Cu(cod) adsorbed on Al/Cu-terminated η2-CuAl(001) (axes b < c < a), cod: 1,5-cyclooctadiene by rev-vdW-DF2 → shortest adsorbate-to-substrate Cu–Al bond distance 2.47 angstrom, nearest-neighbour distance from adsorbate Cu to surface Cu 2.52 angstrom, shortest adsorbate-to-substrate C–Al bond distance 2.25 angstrom, longest intra-adsorbate Cu-C bond length 2.21 angstrom, longest carbon-carbon bond length in the adsorbate 1.54 angstrom